Crystal, Space group, Theory, Result
Ba4FeO8Ta, "Cmmm, no. 65", r²SCAN, net magnetic moment 0.00 μB per atom
Hg5S4Se, R3m, GGA-PBE, density 7.237 g/cm³; mean distance to the nearest neighbour 2.606 Å; lattice constant a 4.280 Å; lattice constant c 52.50 Å; mean distance from the Hg site to its 4 nearest neighbours 2.623 Å